DFT-LDA run on Al1 Li1 Y4 Zn2 (space group R-3m) (remark: doubtful: it includes the strain energy of another functional's geometry) finished: heat of formation = -0.25 eV per atom
SevenNet-0 (machine-learned potential) run on Ba2H3Cl (space group P-3m1) finished: heat of formation = -1.12 eV per atom
DFT (r2SCAN) run on La1 P1 Pd1 (space group P63/mmc) finished: heat of formation = -1.45 eV per atom
PET-MAD-S 1.6+D3(BJ) (machine-learned potential) run on Cd1 Rb2 Sb2 Zn1 (space group P-6m2) finished: heat of formation = -0.49 eV per atom
r²SCAN+rVV10 run on TaCr2N (space group Cmmm) finished: heat of formation = -0.36 eV per atom
PET-OMAD-S (machine-learned potential) run on Hf3 W2 (space group R-3m) finished: heat of formation = 0.06 eV per atom
hybrid DFT (HSE06) run on Cu2 In1 Pt1 (space group I-4m2) finished: heat of formation = -0.33 eV per atom
AM05 run on S1 Se1 Sn2 Te2 (space group Pm) finished: heat of formation = -0.17 eV per atom
r²SCAN+D3(BJ) run on Li2Ca2AsP (space group P-4m2) finished: heat of formation = -1.14 eV per atom
DFT (r2SCAN) run on Ag2ZnPbS2Te2 (space group Fmm2) finished: heat of formation = -0.29 eV per atom
SCAN run on Al1 Mn1 Pb1 (space group Pnma) (remark: doubtful: it includes the strain energy of another functional's geometry) finished: heat of formation = 0.14 eV per atom
OFR2 run on Pt1 Rh1 (space group R-3m) finished: heat of formation = 0.00 eV per atom
hybrid DFT (HSE06) run on Mg2 N2 Ni1 (space group Fmmm) finished: heat of formation = -0.50 eV per atom
WC run on La1 Nb4 Ru6 Y1 (space group I4/mmm) (remark: doubtful: it includes the strain energy of another functional's geometry) finished: heat of formation = -0.22 eV per atom
DFT-LDA run on F6 Lu1 W1 (space group Fm-3m) finished: heat of formation = -2.97 eV per atom
DFT (PBEsol) run on As1 Ga2 In2 N3 (space group P3m1) finished: heat of formation = -0.09 eV per atom
hybrid DFT (HSE06) run on Ta2CdC (space group P63/mmc) finished: heat of formation = -0.46 eV per atom
rVV10 run on Cu1 Sc1 Ti4 (space group P4/mmm) finished: heat of formation = -0.01 eV per atom
DFT (PBEsol) run on F6 Hf1 Mg1 (space group Fm-3m) (remark: doubtful: two programs disagree under PBEsol) finished: heat of formation = -3.71 eV per atom
PET-MAD-S 1.6 (machine-learned potential) run on Ge4 Pb3 Si1 (space group Amm2) finished: heat of formation = 0.25 eV per atom
DFT (r2SCAN) run on Sn2Ge3SeTe4 (space group R3m) (remark: doubtful: it includes the strain energy of another functional's geometry) finished: heat of formation = -0.15 eV per atom
DFT (r2SCAN) run on Cd2 Sn1 Te3 (space group Pmn21) finished: heat of formation = -0.40 eV per atom
hybrid DFT (HSE06) run on Hg2 S1 Se2 Zn1 (space group P3m1) finished: heat of formation = -0.46 eV per atom
PET-OMat-S (machine-learned potential) run on Cu1 Mg1 Sc1 Te3 (space group P21/m) finished: heat of formation = -0.75 eV per atom